formula & symmetry & case & theory & remark & result \\
\hline
gas-phase reaction e + InBr$_3$(C$_2$H$_4$) → InBr$_2$(C$_2$H$_4$) + Br⁺ + 2e & - & - & CCSD(T)//ωB97X-D3(BJ) & not checked against measurements & thermodynamic threshold (T = 0 K) 15.00 eV \\
CH$_3$* → CH$_2$* + H* on the Si-terminated C54-TiSi$_2$(111) surface & - & - & rev-vdW-DF2 & this method missed its lab check & transition-state energy relative to the adsorbed reactant 0.87 eV \\
(Y,Ta)-codoped HfO$_2$ in the non-polar Pbcn phase, with Y on 12.5% and Ta on 12.5% of cation sites & - & relaxed lattice parameters and positions (zero stress), one Hf$_{24}$Y$_4$Ta$_4$O$_{64}$ SQS, no configurational averaging & r2SCAN+rVV10 & - & CN_eff(Y) 5.8; mean Y bond length 2.220 Å; CN_eff(Hf) 5.8; mean Hf bond length 2.081 Å; CN_eff(Ta) 5.6; mean Ta bond length 1.982 Å \\
an isolated pair of neutral F and Os atoms & - & lowest electronic state found, head-on collision, by centre-of-mass energy & scalar-relativistic LDA & not checked against measurements; lacks spin-orbit coupling, which matters here & distance of closest approach r$_0$ at E = 1 eV 1.383 Å; distance of closest approach r$_0$ at E = 3 eV 1.342 Å; distance of closest approach r$_0$ at E = 10 eV 1.244 Å; distance of closest approach r$_0$ at E = 30 eV 1.099 Å; distance of closest approach r$_0$ at E = 100 eV 0.891 Å \\
a-Si$_3$N$_4$ surface bearing 4.3 NH$_2$ groups and 4.3 NH groups per nm² & - & reaction Mo(CO)6 → Mo(CO)5* + CO, 1.16 nm² supercell, gas pressure 10 Pa & transition-state theory on r2SCAN+rVV10 & not checked against measurements; its edge-sharing tetrahedra may be unusually reactive; one patch of a glass that a learned potential made; the slab has a lower form & Arrhenius-form activation energy for release of the gaseous product from the surface at 250 °C 0.22 eV; lg(A/s⁻¹), desorption of the gaseous product, T = 250 °C 14.4; log10[k$_{des}$(product) (s⁻¹)] at 250 °C 12.2 \\
near-interface Si dangling-bond defect (two Ge neighbors, one Si neighbor) in HfO$_2$/SiO$_2$/strained Si$_{0.75}$Ge$_{0.25}$(001) (lattice-matched in plane to Si) & - & 0.6 Å into the Si0.75Ge0.25 from interface 4, the lower (001) face of Si0.75Ge0.25 against SiO2, total charge +1, reaction: Si-H → bare Si + H in a nearby bond & HISS & one path at one site in one model; the same calculation in HSE06 missed its lab check & energy of the transition state relative to the neutral passivated site alone and a hole at the valence edge of Si0.75Ge0.25 2.64 eV; energy of the final state relative to the neutral passivated site alone and a hole at the valence edge of Si0.75Ge0.25 1.80 eV \\
Co(TMEDA)Cl$_2$* conversion to Co(TMEDA)Cl* by reaction with AlH$_3$* (by-product AlH$_3$Cl*) on the Al/Co-terminated CoAl(110) slab & - & tmeda: tetramethylethylenediamine & rev-vdW-DF2 & this method missed its lab check; only an estimate, as no saddle converged; further bonds break past the saddle & E$_{act}$ vs. separately adsorbed reactants 0.13 eV \\
β-Ga2O3 (C2/m) with Hf on 8.33% of the Ga sites (3.2×10²¹ cm⁻³) & - & periodic array of neutral dopants, site beside 6 O, at the undoped r2SCAN lattice, no spin-orbit coupling & HSE06 on r2SCAN geometries & not checked against measurements & ΔE$_{VBM}$ (doped minus undoped, host cores aligned) -0.149 eV; unfolded spectral weight of the valence band maximum 93 %; Hf-projected weight of the valence-band edge 0.2 %; ΔE$_{CBM}$ (doped minus undoped, host cores aligned) -0.176 eV; retained spectral weight at the conduction band minimum (CBM) 95 %; Hf character at the bottom of the conduction band 2.2 % \\
surface of dried amorphous SiO$_2$, with exposed Si atoms under strain and 1.4 free OH per square nanometre & - & C atom (in CH3; bonded to 3 H, and to Si of the surface) of reacted InMe3 (split into C2H6In (on O) and CH3 (on Si)), adsorbed at a surface density of 0.69 × 10¹⁴ per cm² & PBEsol ΔSCF on r2SCAN+rVV10 geometries & not checked against measurements; one small patch, and a learned potential made the glass; the surface is metastable, as it has a lower form; other products may be lower & C 1s core-level shift relative to C bonded to 3 H and In in gas-phase InMe3 1.14 eV \\
reaction Ni(EtCp)* → Ni* + (EtCp)* on Si-terminated NiSi2(111) & - & - & r2SCAN+rVV10//rev-vdW-DF2 & the same calculation in rev-vdW-DF2 missed its lab check & transition-state energy relative to the adsorbed reactant 0.81 eV \\
InGaZnO$_4$ (amorphous) & - & O atom (neighbours Ga at 1.90 Å (which has 5 O), In at 2.09 Å (6 O), In at 2.10 Å (5 O); 2.55 Å from the defect) at an O vacancy (charge +2; the missing O was bonded to 2 In and 1 Zn; nearest metals Zn at 2.1 Å, In at 2.2 Å, In at 2.4 Å, Ga at 3.1 Å and Ga at 3.4 Å), 1 eV smearing, energy calibration from the experimental ZnO peak position & r2SCAN with a full core hole & such values missed their lab check; a learned potential made the glass & O K-edge absorption threshold (taken at a cross-section of 0.25 Mb) 531.54 eV; centroid energy of the O K-edge absorption spectrum between 528 and 548 eV 538.25 eV; O K-edge NEXAFS peak position (1st of 2) 532.8 eV; photon energy of O K-edge absorption peak 2 of 2 537.2 eV \\
ordered Hf$_{0.5}$Zr$_{0.5}$O$_2$ & Pc, no. 7 & V$_\text{O}$–V$_\text{O}$ complex, polar orthorhombic phase, Hf and Zr in alternate (001) planes, charge -1, spin 1/2, on the O site with 2 Hf and 2 Zr at a mean 2.19 Å and the O site with 2 Hf and 2 Zr at a mean 2.19 Å, about C1 symmetry, nucleus: O with 2 Hf at 2.04 to 2.13 Å and 1 Zr at 2.16 Å, 3.22 Å from the atom with the most spin & HSE06 hybrid DFT & this charge is never the stable one & PAW-sphere p spin population of the atom 0.007 electrons \\
amorphous phase of In-Ga-Zn-O with 2:1:1 cation stoichiometry & - & O atom (bonded to 4 In at 2.14 to 2.21 Å), defect-free, melt-quenched sample 5 & r2SCAN with semicore states & such values missed their lab check; a learned potential made the glass & NQCC C_Q for ¹⁷O 1.72 MHz \\
amorphous Ga2O3 & - & Ga atom (bonded to 4 O at 1.84 to 1.87 Å), defect-free, quenched sample 3 & LAK on r2SCAN geometries & such values missed their lab check; a learned potential made the glass; the sign means little, as η is near 1 & ⁷¹Ga quadrupole coupling constant (C_Q) 9.6 MHz \\
gas-phase ion-pair dissociation e⁻ + AsOI$_2$ → AsOI⁺ + I⁻ + e⁻ & - & - & PBE0-D3(BJ)//ωB97X-D3(BJ) & not checked against measurements & thermodynamic threshold (T = 0 K) 7.24 eV \\
amorphous phase of In-Ga-Zn-O with 1:3:6 cation stoichiometry & - & O atom (bonded to 2 In and 2 Zn; 3.69 Å from the defect) at interstitial H (charge -1; as H on metal; nearest metals Zn at 1.6 Å, Zn at 1.6 Å, In at 2.7 Å, Zn at 3.1 Å and Zn at 3.2 Å) & LAK on r2SCAN geometries & such values missed their lab check; a learned potential made the glass; usually not the lowest form at this charge; includes a lasting rearrangement of the glass & NQCC C_Q for ¹⁷O -3.01 MHz \\